First-principles data

[HSE06] bixbyite In2O3 (space group Ia-3), Mg on In's site next to N on O's site, charge +2, spin 1, on the In site with 6 O at a mean 2.19 Å, about C1 symmetry, nucleus: In with 5 O at 2.10 to 2.18 Å and 1 N at 2.51 Å, 2.51 Å from the atom with the most spin (remark: the isotropic part lacks core polarization): isotropic hyperfine coupling constant a_iso for ¹¹⁵In = -7.36 MHz, ¹¹⁵In dipolar hyperfine coupling T (A∥ = A_iso + 2T) = 6.64 MHz
[HSE06] tetragonal rutile SnO2, nearest-neighbor In(Sn)–In(Sn) pair, charge -1, spin 1/2, about Cs symmetry, nucleus: In with 6 O at 2.06 to 2.21 Å, part of the defect, 2.21 Å from the atom with the most spin (remark: the isotropic part lacks core polarization): isotropic hyperfine coupling constant a_iso for ¹¹⁵In = -56.8 MHz, ¹¹⁵In dipolar hyperfine coupling T (A∥ = A_iso + 2T) = -1.43 MHz
[HSE06] InGaZnO4 (space group P2/m), nearest-neighbor Zn(Ga)–Li(Zn) pair, Ga and Zn ordered in rows, charge +1, spin 3/2, about C1 symmetry, nucleus: In with 6 O at 2.15 to 2.24 Å, 4.45 Å from the atom with the most spin (remark: the isotropic part lacks core polarization): isotropic hyperfine coupling constant a_iso for ¹¹⁵In = -16.9 MHz, ¹¹⁵In dipolar hyperfine coupling T (A∥ = A_iso + 2T) = 0.27 MHz
[HSE06] wurtzite GaN, nearest-neighbor In(Ga)–Fe(Ga) pair, charge +1, spin 2, about Cs symmetry, nucleus: In with 4 N at 2.09 to 2.16 Å, part of the defect, 3.2 Å from the atom with the most spin (remark: the isotropic part lacks core polarization): isotropic hyperfine coupling constant a_iso for ¹¹⁵In = 33.2 MHz, ¹¹⁵In dipolar hyperfine coupling T (A∥ = A_iso + 2T) = -0.44 MHz